Computed values

a single Mo atom adsorbed on a pseudomorphic Cu bilayer on Ir(111) was studied in transition-state theory on PBEsol with r²SCAN+rVV10's prefactor (remark: not checked against measurements; the adatom is metastable, as it's lower once it enters or rearranges the surface; functionals disagree on its spin; the added element's arrangement is assumed), where its jump rate per path along the easiest diffusion direction at 25 °C equals 2.2e+06 s⁻¹, its jump rate per path along the easiest diffusion direction at 100 °C equals 4e+07 s⁻¹, its jump rate per path along the easiest diffusion direction at 250 °C equals 1.1e+09 s⁻¹ and its jump rate per path along the easiest diffusion direction at 400 °C equals 6.5e+09 s⁻¹.

an individual P atom on the (110) surface of Mo was studied in transition-state theory on PBEsol with r²SCAN+rVV10's prefactor (remark: the same calculation in r2SCAN+rVV10 missed its lab check on barriers), where its jump rate per path along the easiest diffusion direction at 25 °C equals 0.021 s⁻¹, its jump rate per path along the easiest diffusion direction at 100 °C equals 16 s⁻¹, its jump rate per path along the easiest diffusion direction at 250 °C equals 29000 s⁻¹ and its jump rate per path along the easiest diffusion direction at 400 °C equals 1.9e+06 s⁻¹.

Within transition-state theory on PBEsol with r²SCAN+rVV10's prefactor, a single Cu adatom on Cu(110) under 3% of biaxial tension (remark: not checked against measurements) is found to have a jump rate per path along the easiest diffusion direction at 25 °C of 4.1e+07 s⁻¹, a jump rate per path along the easiest diffusion direction at 100 °C of 3.7e+08 s⁻¹, a jump rate per path along the easiest diffusion direction at 250 °C of 4.4e+09 s⁻¹ and a jump rate per path along the easiest diffusion direction at 400 °C of 1.8e+10 s⁻¹.

a single Cu adatom on W(110) covered by one pseudomorphic Mo layer was studied in transition-state theory on PBEsol with r²SCAN+rVV10's prefactor (remark: not checked against measurements; the added element's arrangement is assumed), where its jump rate per path along the easiest diffusion direction at 25 °C equals 3.4e+07 s⁻¹, its jump rate per path along the easiest diffusion direction at 100 °C equals 2.6e+08 s⁻¹, its jump rate per path along the easiest diffusion direction at 250 °C equals 2.7e+09 s⁻¹ and its jump rate per path along the easiest diffusion direction at 400 °C equals 9.9e+09 s⁻¹.

Within transition-state theory on PBEsol with r²SCAN+rVV10's prefactor, a single Co adatom on Ta(110) covered by one pseudomorphic Nb layer (remark: not checked against measurements; functionals disagree on its spin; the added element's arrangement is assumed) is found to have a jump rate per path along the easiest diffusion direction at 25 °C of 15000 s⁻¹, a jump rate per path along the easiest diffusion direction at 100 °C of 620000 s⁻¹, a jump rate per path along the easiest diffusion direction at 250 °C of 4.4e+07 s⁻¹ and a jump rate per path along the easiest diffusion direction at 400 °C of 4.6e+08 s⁻¹.

Within transition-state theory on r²SCAN+rVV10, an individual In atom on the (0001) surface of Ru (remark: this method missed its lab check on barriers; the program warned about an electronic state) is found to have a jump rate per path along the easiest diffusion direction at 25 °C of 5e+10 s⁻¹.

Within transition-state theory on RPBE, a single Rh adatom on 0.25 ML Cl/Rh(111) (remark: not checked against measurements; a lower route may have been missed; the added element's arrangement is assumed; the prefactor is assumed, and may be tenfold off) is found to have a jump rate per path along the easiest diffusion direction at 25 °C of 43000 s⁻¹, a jump rate per path along the easiest diffusion direction at 100 °C of 2.3e+06 s⁻¹, a jump rate per path along the easiest diffusion direction at 250 °C of 2.4e+08 s⁻¹ and a jump rate per path along the easiest diffusion direction at 400 °C of 3.4e+09 s⁻¹.

a single Cu adatom on TiN(111), with a full layer of O in the places of the next N was studied in transition-state theory on rev-vdW-DF2 with r²SCAN+rVV10's prefactor (remark: the same calculation in r2SCAN+rVV10 missed its lab check on barriers; an idealized termination), where its jump rate per path along the easiest diffusion direction at 25 °C equals 4.1e+10 s⁻¹ and its jump rate per path along the easiest diffusion direction at 100 °C equals 9e+10 s⁻¹.

a single ruthenium adatom on Co(0001) whose surface layer is a quarter Ag was studied in transition-state theory on r²SCAN+rVV10 with RPBE's prefactor (remark: not checked against measurements; the added element's arrangement is assumed), where its jump rate per path along the easiest diffusion direction at 25 °C equals 2.2e-05 s⁻¹, its jump rate per path along the easiest diffusion direction at 100 °C equals 0.062 s⁻¹, its jump rate per path along the easiest diffusion direction at 250 °C equals 530 s⁻¹ and its jump rate per path along the easiest diffusion direction at 400 °C equals 80000 s⁻¹.

an individual Ag atom on the (0001) surface of Ti was studied in transition-state theory on r²SCAN+rVV10 with PBEsol's prefactor (remark: this method missed its lab check on barriers; only a scale, as the barrier is under 3 kT), where its jump rate per path along the easiest diffusion direction at 25 °C equals 3.5e+11 s⁻¹, its jump rate per path along the easiest diffusion direction at 100 °C equals 4.7e+11 s⁻¹, its jump rate per path along the easiest diffusion direction at 250 °C equals 6.8e+11 s⁻¹ and its jump rate per path along the easiest diffusion direction at 400 °C equals 8.3e+11 s⁻¹.

Within transition-state theory on PBEsol with r²SCAN+rVV10's prefactor, Co/graphene (single adatom) (remark: the same calculation in r2SCAN+rVV10 missed its lab check on barriers; the search for paths was incomplete; a saddle lies slightly off the traced path; functionals disagree on its spin) is found to have a jump rate per path along the easiest diffusion direction at 25 °C of 46 s⁻¹, a jump rate per path along the easiest diffusion direction at 100 °C of 7300 s⁻¹, a jump rate per path along the easiest diffusion direction at 250 °C of 2.3e+06 s⁻¹ and a jump rate per path along the easiest diffusion direction at 400 °C of 5.7e+07 s⁻¹.